{"compound": "Fe6MnPdB4", "space_group": "Amm2", "method": "HSE", "formation energy [eV/atom]": -0.10}
{"compound": "CsClF6", "space_group": "R-3", "system": "ε_biax = -1.6% in the (0001) plane", "method": "r²SCAN", "remark": "without LO-TO splitting", "highest zone-center phonon frequency [cm-1]": 578}
{"compound": "Sr3BiO", "space_group": "Pm-3m", "method": "r²SCAN", "formation energy [eV/atom]": -1.67}
{"compound": "LiZnBiF6", "space_group": "P3", "method": "r²SCAN", "volume [Å³/atom]": 11.5}
{"compound": "In2AlAs3", "space_group": "P3m1", "method": "PBEsol+D3(BJ)", "theoretical band gap [eV]": 0.34}
{"compound": "CaMgAgY", "space_group": "F-43m", "system": "+1.2% [110] uniaxial strain", "method": "r²SCAN", "density [g/cm³]": 4.102, "mean distance to the nearest neighbour [Å]": 3.234, "shortest distance from Ag to its first shell of neighbours [Å]": 3.231, "longest distance from Ag to its first shell of neighbours [Å]": 3.270, "mean transverse strain [%]": -0.334}
{"compound": "LiBrF6", "space_group": "R-3m", "method": "PET-MAD-S 1.6 (machine-learned potential)", "remark": "without LO-TO splitting", "highest zone-center phonon frequency [cm-1]": 567}
{"compound": "YNi4Ga", "space_group": "Cmmm", "system": "constrained to the YNi4Si lattice", "method": "GGA-PBEsol", "density of states within about 0.2 eV of the Fermi level [states/eV per atom]": 0.513}
{"compound": "KRbMg2As2", "space_group": "P4mm", "method": "r²SCAN", "volume [Å³/atom]": 27.8}
{"compound": "Ni2GaSi", "space_group": "P6_3/mmc", "system": "constrained to the Ni2GaAl lattice", "method": "r²SCAN", "density of states within about 0.2 eV of the Fermi level [states/eV per atom]": 0.295}
{"compound": "TiAg", "space_group": "Pmma", "system": "ε_biax = -1.2% in the (010) plane", "method": "GGA-PBEsol", "net magnetic moment [μB/atom]": 0.28}
{"compound": "Fe5Ni", "space_group": "P4/mmm", "method": "WC", "remark": "not the ground state", "theoretical band gap [eV]": 0.00}
{"compound": "CdHg2ZnTe4", "space_group": "Pmm2", "method": "r²SCAN", "lowest optical phonon at the zone centre (negative if imaginary) [cm⁻¹]": 22.66}
{"compound": "BiSAt", "space_group": "P21/m", "method": "r²SCAN", "formation energy [eV/atom]": -0.56}
{"compound": "Ag2CdSiSSe3", "space_group": "Cm", "system": "ε_biax = +2% in the (001) plane", "method": "DFT-LDA", "volume [Å³/atom]": 23.7}
{"compound": "wurtzite ZnS", "system": "+4.5% shear, axes [0001] and [11-20]", "method": "WC", "theoretical smallest direct gap [eV]": 2.275, "experiment": "unstrained ZnS (2H, P63mc): band gap = 3.91 eV (2 K, gap at Gamma)"}
{"compound": "RbMgAuTe2", "space_group": "Cmme", "method": "WC", "volume [Å³/atom]": 32.9}
{"compound": "WVN", "space_group": "C2/m", "method": "r²SCAN", "formation energy [eV/atom]": -0.55}
{"compound": "KB3S5", "space_group": "P1", "system": "+2.4% [010] uniaxial strain", "method": "r²SCAN", "volume [Å³/atom]": 21.1}
{"compound": "ordered In0.2Al0.8Sb", "space_group": "I-4m2", "system": "ε_biax = -2.4% in the (001) plane", "method": "r²SCAN", "lattice constant a [Å]": 4.315, "lattice constant c [Å]": 31.96, "density [g/cm³]": 4.642, "mean distance to the nearest neighbour [Å]": 2.671, "shortest distance from Sb to its first shell of neighbours [Å]": 2.652, "longest distance from Sb to its first shell of neighbours [Å]": 2.785}
{"compound": "CuSnP2", "space_group": "I-42d", "method": "HSE", "formation energy [eV/atom]": 0.02}
{"compound": "ZrAu2Al", "space_group": "Immm", "method": "EAM (force field)", "volume [Å³/atom]": 19.4}
{"compound": "MgV2Te4", "space_group": "C2/m", "method": "GGA-PBEsol", "elastic Debye temperature [K]": 246.3}
{"compound": "LaInSi2", "space_group": "P-3m1", "method": "HSE12", "density of states within about 0.4 eV of the Fermi level [states/eV per atom]": 0.222}